Simulation summary

HSE06 ΔSCF on r2SCAN geometries gives an In atom (with a share of the trapped electrons; neighbours O at 2.09, 2.19, 2.21 and 2.57 Å; nearest metal In at 2.74 Å; 1.56 Å from the defect) at an O vacancy holding one H (charge -1; as H on metal; the missing O was bonded to 2 In and 1 Ga; nearest metals In at 1.6 Å, In at 2.0 Å, In at 2.9 Å, In at 3.5 Å and Ga at 3.5 Å) in amorphous InGaZnO4 of low density (5.24 g/cm³) (remark: not checked against measurements; a learned potential made the glass; metals trap two of the electrons, and in HSE06 such forms are almost never as stable as charge +1; without the cell's charged background, about 0.2 eV higher per unit of positive charge) a core-electron binding energy shift ΔCEBE of In 3d from the In mean in the defect-free film of -0.29 eV.

HSE06 ΔSCF on r2SCAN geometries predicts that an In atom (with a share of the trapped electrons; neighbours O at 2.10, 2.25, 2.28 and 2.29 Å; nearest metal In at 2.78 Å; 4.9 Å from the defect) at interstitial H (charge -1; as a hydroxyl; nearest metals Zn at 2.5 Å, Ga at 2.5 Å, Zn at 2.5 Å, In at 2.6 Å and In at 2.8 Å) in a-InGaZnO (In:Ga:Zn = 3:1:1) (remark: not checked against measurements; a learned potential made the glass; it may ionize in a larger cell; metals trap two of the electrons, and in HSE06 such forms are almost never as stable as charge +1; includes a lasting rearrangement of the glass; without the cell's charged background, about 0.2 eV higher per unit of positive charge) has a core-electron binding energy shift ΔCEBE of In 3d from the In mean in the defect-free film of -0.29 eV.